DFT results

With PET-OMat-S (machine-learned potential), we obtain for In2GaAl3N6 (Cm) a compression modulus of 159 GPa.

Calculations on tetragonal Ta-Ru-Al compound TaRu$_{2}$Al (P4/mmm, No. 123) with r2SCAN meta-GGA yield a compression modulus of 245 GPa.

With PET-OMAD-S (machine-learned potential), we obtain for hexagonal Ir-Rh-Al compound IrRhAl$_{6}$ (P$\bar{6}$m2, No. 187) a compression modulus of 157 GPa.

With PBE+D3(BJ), we obtain for MgTe (Fm-3m) (started as rocksalt) a compression modulus of 48 GPa.

With PET-OMat-S (machine-learned potential), we obtain for orthorhombic Cs$_{2}$Ge$_{2}$Br$_{3}$I$_{3}$ (Pmmm, No. 47) a compression modulus of 20 GPa.

Calculations on rhombohedral SiO$_{2}$ (R32, No. 155) with DFT (PBE) yield a compression modulus of 65 GPa. Experimentally, SiO2 (amorphous) has a bulk modulus of 36.5 GPa (isothermal).

With DFT (PBE), we obtain for hexagonal Au-Cu-Sn compound Au$_{2}$CuSn$_{3}$ (P6$_{3}$/mcm, No. 193) a compression modulus of 74 GPa.

Calculations on Al2PAs (F-43m) with GFN1-xTB (tight binding) yield a compression modulus of 69 GPa.

Calculations on trigonal HgCdSTe (P3m1, No. 156) with MACE-MPA-0 (machine-learned potential) yield a compression modulus of 38 GPa.

Calculations on tetragonal Fe-Co-Ni compound Fe$_{2}$CoNi (P4mm, No. 99) with MEAM (force field) yield a compression modulus of 194 GPa.

With PET-OMat-S (machine-learned potential), we obtain for tetragonal barium copper molybdenum selenide Ba$_{2}$CuMoSe$_{6}$ (I4/m, No. 87) a compression modulus of 45 GPa.

Calculations on cubic Y-Ni-Bi compound YNiBi (F$\bar{4}$3m, No. 216) (on the lattice of YPtBi) with BLYP yield a compression modulus of 38 GPa.